Simulation summary

| formula | space group | system | functional | atomic volume [Å³ per atom] |
|---|---|---|---|---|
| Cr8Al | I4/mmm | +0.5% [001] uniaxial strain | PBEsol | 11.5 |
| TiWNiAl5 | P2 | +1.5% [010] uniaxial strain | r2SCAN | 14.7 |